When the second transition state in the aqueous cleavage of the Si-H bond of SiH2(GeH3)-H (a cluster model of SiGe) by HF2⁻ with NH4⁺ (3 further explicit waters, etchant at 1 mol/L, its parts already together, associative path; at this point: Si-H breaks and H transfer) is calculated with ωB97M-V/SMD//B3LYP-D4, the Si-H Wiberg bond order (bond to the leaving group) is 0.36, the intrinsic atomic orbital charge on the central Si is 0.77 e and the intrinsic atomic orbital charge on the leaving H is -0.26 e.
We ran r2SCAN with semicore states on a Ga atom (bonded to 4 O at 1.83 to 1.89 Å) (the lower in coupling of 2 such) in amorphous In-Ga-Zn oxide (In:Ga:Zn = 3:2:1) (defect-free, quenched sample 7) (remark: such values missed their lab check; a learned potential made the glass) and found that its quadrupole coupling C_Q of ⁷¹Ga is -14.9 MHz.
We ran rev-vdW-DF2 on r2SCAN+rVV10 geometries on the reaction Si-CH3 + HBr → Si-Br + CH4 of one molecule with one Si-CH3 bond in hydrogenated amorphous silicon carbide (SiC:H) with 42% H (modelled as Si40C44H60) (at one 1.87 Å bond picked for a low transition state, with the attacked Si bonded to 1 H and 3 C, and the leaving C to 3 H and 1 Si at angles of 107°, 112° and 114° to the bond) (remark: barely checked against measurements; the glass is a bond-switching model; probably about 0.2 eV too low, to judge by coupled cluster on molecules; a higher saddle may lie on the way) and found that its transition-state energy (relative to the free gas and the empty glass) is 0.77 eV and its activation barrier (from the molecule's lowest state beside the bond) is 0.66 eV.
We ran HISS on a Si monovacancy near the interface between HfO2 and Si(001) (3.0 Å into the Si from interface 2, the lower (001) face of Si against HfO2, at a site bonded to 4 Si) (remark: one site in one model; a nearby site is lower; a lower state of another sort isn't counted; not converged with the cell's size; a broken-symmetry spin state; the same calculation in HSE06 missed its lab check) and found that its effective correlation energy U (charge +1) is 0.25 eV and its effective correlation energy U (charge 0) is 0.71 eV.
When Si-O cleavage in Si(CH2NH2)(OH)2-OSiH3, a model cluster for a low-k film or a monolayer of silane, by HF(aq) accompanied by H3O⁺ (3 further explicit waters, etchant at 1 mol/L, its parts already together, associative path) is calculated with PBE0-D3(BJ)/SMD//B3LYP-D4 (remark: this method missed its lab check), the Gibbs energy barrier at 25 °C (largest rise from the reactants or any minimum reached first) is 27.5 kJ/mol and the log10 of the Eyring rate per bond in s⁻¹ (25 °C, 1 mol/L of preassociated etchant) is 8.0.
When the Al-N pair (Al_{Hf}–N_{O}) in HfO2 (space group Pca2_1) (charge +1, spin 1/2, on the O site with 3 Hf at a mean 2.10 Å, about C1 symmetry, nucleus: Hf with 6 O at 2.03 to 2.20 Å and 1 N at 2.34 Å, 2.34 Å from the atom with the most spin) is calculated with HSE06 (remark: the electron may be partly the host's own; the isotropic part lacks core polarization), the isotropic ¹⁷⁷Hf hyperfine coupling a is -15.0 MHz and the axial ¹⁷⁷Hf hyperfine coupling b (A∥ = a + 2b) is -0.61 MHz.
We ran RPBE//rev-vdW-DF2 on the reaction Al(iPr-amd)Cl2* → Al(iPr-amd)Cl* + Cl* on Al-terminated NiAl(100) (iPr-amd: N,N'-diisopropylacetamidinate) and found that its activation barrier from the adsorbed reactant is 0.33 eV and its energy of the transition state relative to the gas-phase reactant is 0.22 eV.
We ran HSE06 on a Se dopant on a P site in cubic BP (with the pure elements as reservoirs) (remark: not checked against measurements) and found that its formation energy with Fermi level in mid gap is 1.83 eV, its most stable charge with Fermi level in mid gap is 1 e and its formation energy with Fermi level at valence band top (charge +1) is 0.85 eV.
When the band of the O-H stretch of OH bonded to Ta (3 modes per cell) at the reacting site before the step Ta-O-H* + HfCl4 → Ta-O-HfCl3* + HCl (earlier: TaCl5 binds at O-H and loses Cl as HCl, then H2O replaces the grafted group's Cl with OH, releasing HCl (four times)) on (101) surface of α-cristobalite SiO2 with 4.9 Q³ silanols/nm² (1.6 nm² cell) is calculated with r2SCAN+rVV10 (remark: not checked against measurements), the infrared intensity (per cell, field normal to the surface) is 86 km/mol.
When an O atom (bonded to 3 Ga; 2.82 Å from the defect) at an O vacancy with one H 3.4 Å away (charge +1; as H on metal; the missing O was bonded to 2 Ga and 1 Zn; the metals nearest to the vacant site are Ga at 1.7 Å, Ga at 2.0 Å, Zn at 2.1 Å, Ga at 3.3 Å and Zn at 3.4 Å) in amorphous gallium zinc oxide with an atomic Ga:Zn ratio of 2:1 is calculated with HSE06 on r2SCAN geometries (remark: such values missed their lab check; a learned potential made the glass), the quadrupole coupling C_Q of ¹⁷O is 5.59 MHz.
When AlH3(N(CH3)3) adsorbed on Al-terminated γ-TiAl(110) precovered with 19.0 Ti per nm² (1.37 nm² cell) is calculated with rev-vdW-DF2 (remark: the surface itself rearranges; a bond is so stretched that an adsorbate may be little more than its pieces; the layer rearranges into a lower form than its reference; an adsorbed state may be short-lived; it may split as it lands), the shortest bond from adsorbate Al to surface Ti is 2.76 Å, the shortest bond from adsorbate H to surface Ti is 1.91 Å, the Al-N bond length within the adsorbate is 2.13 Å, the longest C-N bond length within the adsorbate is 1.49 Å and the longest Al-H bond length within the adsorbate is 1.91 Å.
When a Ca dopant on an In site in bixbyite In2O3 (space group Ia-3) (on the In site with 6 O neighbours at a mean 2.18 Å, net spin 1 μB at charge 0 and 0 μB at charge -1) is calculated with HSE06 (remark: the same atoms are lower as another defect; the host also self-traps holes; such energies were too low in their lab check), the vertical photoionization energy (hole release from charge 0) is 1.83 eV.
We ran G0W0@ωB97X-D3(BJ)//ωB97X-D3(BJ) on gaseous Si(OMe)3(OEt) (name: ethoxytrimethoxysilane) and found that its binding energy of occupied level 7 (counted from the highest, with levels of like energy grouped) is 14.7 eV, its binding energy of occupied level 8 (counted from the highest, with levels of like energy grouped) is 15.2 eV, its binding energy of occupied level 9 (counted from the highest, with levels of like energy grouped) is 15.4 eV, its binding energy of occupied level 10 (counted from the highest, with levels of like energy grouped) is 15.7 eV, its binding energy of occupied level 11 (counted from the highest, with levels of like energy grouped) is 16.0 eV and its binding energy of occupied level 12 (counted from the highest, with levels of like energy grouped) is 16.7 eV.
We ran PBEsol on a single Cr atom adsorbed on the pristine β-Si3N4(0001) surface (remark: the same calculation in r2SCAN+rVV10 missed its lab check on barriers; the adatom is metastable, as it's lower once it enters or rearranges the surface; it may sink or react before it hops; it lies within the top layers, so is no ordinary adatom; functionals disagree on its spin; the surface is metastable, as it has a lower form) and found that its hopping diffusion barrier in the easiest direction is 1.660 eV.
When gaseous AlH2Me (name: dihydrido(methyl)aluminium) is calculated with binary-encounter-Bethe (BEB) theory on G0W0 levels//ωB97X-D3(BJ) (remark: not checked against measurements), the total electron-impact ionization cross section at 12 eV is 0.276 Å², the total electron-impact ionization cross section at 15 eV is 1.26 Å², the total electron-impact ionization cross section at 20 eV is 3.32 Å², the total electron-impact ionization cross section at 30 eV is 5.79 Å², the total electron-impact ionization cross section at 50 eV is 7.33 Å² and the total electron-impact ionization cross section at 70 eV is 7.40 Å².
We ran PBEsol on polar orthorhombic HfO2 (space group Pca2_1) with 6.25% of the cations replaced by Mg and 6.25% by Mo (stress-free, one quasi-random Hf28Mg2Mo2O64 cell, uniform polarization reversal with the polar and spacer layers swapping roles) (remark: the same calculation in r2SCAN+rVV10 missed its lab check; another path to the same state is lower; real films switch at far lower fields) and found that its intrinsic coercive field from the path's steepest slope (forward) is 15.9 MV/cm and its intrinsic coercive field from the path's steepest slope (backward) is 11.7 MV/cm.
When vacancy-assisted Hf migration in Pd2Si (space group P-62m) (on Pd's site, paired with a vacancy of Pd) is calculated with optB86b-vdW on r2SCAN geometries (remark: not checked against measurements; activation energies built on it missed their lab check), the migration barrier (within the (001) plane) is 1.47 eV, the upper bound on the migration barrier (in all three dimensions) is 1.93 eV and the top of the highest hop in which the guest moves (above the lowest guest-vacancy pair) is 1.47 eV.
We ran HSE06 + transition-state theory with a kT/h prefactor on an O vacancy near the interface of amorphous Hf0.5Zr0.5O2 on amorphous SiO2 (2.7 Å into the amorphous Hf0.5Zr0.5O2 from interface 1, total charge +1, reaction: H in the O vacancy → the vacancy + H on a nearby anion) (remark: one path at one site in one model; not checked against measurements) and found that its log10 of the zero-point-corrected forward rate per second (at 125 °C) is -25.9, its log10 of the zero-point-corrected forward rate per second (at 400 °C) is -9.8, its log10 of the zero-point-corrected reverse rate per second (at 125 °C) is 10.1 and its log10 of the zero-point-corrected reverse rate per second (at 400 °C) is 11.5.
When the reaction Se-Se + HCl → Se-Cl + H-Se of one molecule with one Se-Se bond in amorphous-phase GeSe2 (at one 2.4 Å bond picked for a low transition state, with the attacked Se bonded to 1 Ge and 1 Se, and the leaving Se to 1 Ge and 1 Se at an angle of 94° to the bond) is calculated with rev-vdW-DF2 on r2SCAN+rVV10 geometries (remark: barely checked against measurements; a learned potential made the glass; probably about 0.2 eV too low, to judge by coupled cluster on molecules; the highest of 2 saddles), the transition-state energy (relative to the free gas and the empty glass) is 1.14 eV and the activation barrier (from the molecule's lowest state beside the bond) is 0.99 eV.
We ran RPBE//rev-vdW-DF2 on CH2OH adsorbed on a (10-15) ruthenium surface already carrying 1.8 ethylcyclopentadienyl ligands per square nanometer (1.69 nm² cell) (remark: the same calculation in rev-vdW-DF2 missed its lab check on clean surfaces; the clean surface's cell may differ in width) and found that its change in adsorption energy from the clean surface (positive if weaker) is 0.39 eV.
We ran B3LYP-D4/C-PCM with 12 explicit outer waters on [Mn(C3H2O4)2(H2O)2]²⁻(aq) (octahedral, sextet, ligand bound by 4 carboxyl O; ligand, in any protonation state: malonate) and found that its mean bond length from Mn to the ligand's carboxyl O is 2.183 Å, its mean bond length from Mn to water is 2.252 Å, its number of hydrogen bonds donated to the outer waters is 4 and its number of hydrogen bonds accepted from the outer waters is 12.
We ran r2SCAN+rVV10 on the etch step (*Ge)(*GeF)GeF2 + Br2(g) → (*Ge)GeBrF2 + *GeBrF (Br2 breaking the Ge-Ge chain bond; once the site has reacted with 1 F2) on Ge(110) capped by a monolayer of F, one on each topmost Ge (1.36 nm² cell) and found that its Ge-Br distance at the transition state (a bond that the reaction forms, shorter of two) is 2.62 Å, its Ge-Br distance at the transition state (a bond that the reaction forms, longer of two) is 2.70 Å, its Br-Br distance at the transition state (a bond that the reaction breaks) is 2.52 Å, its Ge-Ge distance at the transition state (a bond that the reaction breaks) is 2.81 Å and its lower bound on the transition state's imaginary frequency is 252 cm-1.
We ran RPBE on the rearranged defect that replaces one Al with C in Pd2Al3 (space group P-3m1) (remark: not checked against measurements) and found that its formation energy relative to that of off-center C on Al's site, at the 1a Al site is -0.92 eV.
We ran r2SCAN with HSE06 band edges on an Ag interstitial in HfZrO4 (space group P-1) (an ordered alloy, with the pure elements as reservoirs) (remark: a lower state may be missing; not checked against measurements) and found that its formation energy with Fermi level in mid gap is 4.12 eV and its most stable charge with Fermi level in mid gap is 1 e.